Within DFT (r2SCAN), a Mn-on-Ga substitution (Mn_Ga) in IGZO (P2/m) (cation-ordered cell, minimum-energy defect configuration for every charge state) (remark: the supercell may bias an open shell's anisotropy; not checked against measurements) is found to have a slope of the defect formation energy versus biaxial strain in the (001) plane (tensile positive) for charge state 0 of -73 meV/% and a dE_f/dε (uniaxial stress ∥ [100], tensile ε > 0, q = 0) of -17 meV/%.
Within a mean-field microkinetic model on r2SCAN+rVV10//rev-vdW-DF2 (worse than guessing on published processes), AB-type thermal ALD of NiSi (A = Ni(acac)2, B = SiH3N(CH3)2) on the Ni,Si-terminated NiSi(111) surface (doses: 10 Pa for 2 s then 100 Pa for 10 s, with 5 s purges, acac: acetylacetonate) (remark: this model missed its lab check; growth from the precursor alone may be false; the model has no sink for the precursor's carbon, so any that stays limits growth; saturation is unsure, as dense layers rebuild the surface; no growth of NiSi, with solid SiO2 favoured; that may be false, as this functional puts deposition too far uphill) is found to have a net number of Ni atoms deposited per unit area per cycle at 200 °C of 0.00 atoms/nm² and a net number of Si atoms deposited per unit area per cycle at 200 °C of 0.00 atoms/nm².